DFT results

Within RPBE, an isolated H adatom on Co(0001) is found to have an adatom–Co bond length (shortest) at the lowest-barrier diffusion transition state of 1.68 Å, a Δz from the clean surface's topmost atom, at the saddle point of the hop with the lowest activation energy of 1.12 Å, a q_Bader(TS), lowest-barrier hop of -0.31 e and a magnitude of the adatom's Hirshfeld magnetic moment (spin only) at the easiest hop's transition state of 0.00 μ_B.